[r²SCAN+rVV10] Sn-doped polar orthorhombic (Pca2_1) HfO₂ with Sn on 3.12% of the cation sites and uncompensated vacancies on 3.12% of the O sites, zero pressure, single Hf₃₁SnO₆₂ SQS realization, uniform (no nucleation or domain walls) switching via Pbcm with through-plane O displacement past the cations (remark: this method missed its lab check; real films switch at far lower fields): intrinsic Ec from the steepest slope of the path (forward) = 21.0 MV/cm, intrinsic coercive field from the maximum slope of the switching path, backward = 14.6 MV/cm